DFT results

r2SCAN run on chalcopyrite InLiTe2, (102) surface plane finished: γ_surf = 0.36 J/m^2
r2SCAN run on SbSnTi (Fddd, orthorhombic) (remark: with spin-orbit coupling) finished: energy relative to competing phases = 51 meV/atom
r2SCAN+rVV10 run on CaPb3Se4 (Cmmm) finished: volume = 28.3 Å³/atom
r2SCAN run on Fe4Ge7Sc4 (I4/mmm, tetragonal) finished: bulk elastic modulus = 111 GPa